Computed values

crystal & space group & system & theory & result \\
\hline
Ni2CoAl4 & P4/mmm & - & DFT-PBEsol & density of states within about 0.2 eV of the Fermi energy 0.611 states/eV per atom; spin polarisation in the vicinity of the Fermi level -10.83 %; G_H 72.48 GPa; E_Hill 187.0 GPa; elastic stiffness constant C11 270.0 GPa; elastic stiffness constant C12 44.13 GPa \\
niobium subcarbide & #164 & - & rev-vdW-DF2 & density of states within about 0.2 eV of the Fermi energy 0.458 states/eV per atom; mean Fermi speed 2.960 10⁵ m/s \\
WCo₂Al & #225 & - & DFT-HSE06 & density of states within about 0.2 eV of the Fermi energy 0.309 states/eV per atom; spin polarisation in the vicinity of the Fermi level 94.01 %; maximum atom-resolved spin moment 1.477 μ_B \\
LuFeSi & #129 & - & WC & density of states within about 0.2 eV of the Fermi energy 0.774 states/eV per atom \\
Ti2GeAs3 & P-4m2 & on the lattice of Hf2GeAs3 & SG4 & density of states within about 0.2 eV of the Fermi energy 0.427 states/eV per atom \\
Pb₂HfNbO₆ & #107 & - & DFT (LDA) & density of states within about 0.2 eV of the Fermi energy 0.434 states/eV per atom \\
Rb₂CoF₆ & #225 & uniaxial [001] strain of -3.6%, laterally clamped & AM05 & density of states within about 0.2 eV of the Fermi energy 0.893 states/eV per atom; spin polarisation in the vicinity of the Fermi level -100 %; maximum atom-resolved spin moment 0.816 μ_B \\
Sr2CuO2Cl2 & I4/mmm & +3% uniaxial strain along [110], other dimensions held & DFT-PBEsol & density of states within about 0.2 eV of the Fermi energy 0.134 states/eV per atom; energy difference ΔE with respect to the unstrained lattice 7.461 meV per atom; uniaxial stress σ (positive in tension) 4.682 GPa \\
La₂Cd₂Ge & #63 & under uniaxial strain of -1.5% in the [100] direction & DFT-r2SCAN & density of states within about 0.2 eV of the Fermi energy 0.824 states/eV per atom \\
MnGeSe4 & C2/m & on the lattice of MnGeS4 & DFT-PBEsol & density of states within about 0.2 eV of the Fermi energy 0.348 states/eV per atom; spin polarisation in the vicinity of the Fermi level -5.38 %; maximum atom-resolved spin moment 2.961 μ_B \\
WV2S2Se4 & P3m1 & +4.5% shear strain between [11-20] and [1-100] & DFT-PBEsol & density of states within about 0.2 eV of the Fermi energy 0.335 states/eV per atom; spin polarisation in the vicinity of the Fermi level -5.80 %; maximum atom-resolved spin moment 0.746 μ_B \\
CsFeSb & P4/nmm & at 4 GPa & DFT-PBEsol & density of states within about 0.2 eV of the Fermi energy 1.018 states/eV per atom; maximum atom-resolved spin moment 1.888 μ_B \\